formula & system & method & remark & reaction energy of the ligand's uptake [eV] \\
\hline
fluorinated wurtzite ZnO(10$\bar{1}$0) with 11.9 F/nm² & reaction Zn* + NH3(g) → Zn(NH3)* at a top Zn atom (originally bonded to 4 F and 1 O), cell area 1.34 nm² & r2SCAN+rVV10 & not checked against measurements; the surface is metastable, as it has a lower form & -1.15 \\
SnF$_4$ (001) & reaction Sn(py)* + pyridine(g) → Sn(py)2* (py = pyridine) at a top Sn atom (originally bonded to 6 F), cell area 1.65 nm² & RPBE//r2SCAN+rVV10 & not checked against measurements; a state may be metastable & 0.48 \\
clean In$_2$O$_3$(111), bixbyite (D5_3) structure & reaction In(OCH3)* + CH3OH(g) → In(OCH3)2* + H* (on O) at a top In atom (originally bonded to 5 O), cell area 1.78 nm² & RPBE//r2SCAN+rVV10 & not checked against measurements; a state may be metastable & -0.87 \\
adatom on Co(0001) & reaction Co* + H(Me2amd)(g) → Co(Me2amd)* + 0.5 H2(g) (Me2amd = N,N'-dimethylacetamidinate) at the added Co atom (originally bonded to 3 Co), cell area 1.31 nm² & rev-vdW-DF2//r2SCAN+rVV10 & not checked against measurements; a state may be metastable & -1.46 \\